Simulation summary

Task: estimate the RPBE//r2SCAN+rVV10 result for the etch step (*O)SiF3 + CF3(g) → *O• + SiF3(CF3)(g) (CF3• breaking the last Si-O back bond, from the Si side; once the site has reacted with 1 HF) on amorphous SiO₂ surface with an F coverage of 4.1 nm⁻² (Si site with initial d(Si–F) = 1.56, 1.56, 1.57 Å and d(Si–O) = 1.60 Å, 1.45 nm² supercell) (remark: not checked against measurements; one patch of a glass that a learned potential made; one site of one small amorphous model; the surface is metastable, as it has a lower form).
Answer: adsorption energy before reaction (negative if bound) 0.32 eV, reaction energy (from the separated reactants to the separated products) 2.08 eV, reaction energy (from the separated reactants to the adsorbed products, before desorption) 2.43 eV and desorption energy of the gaseous product -0.36 eV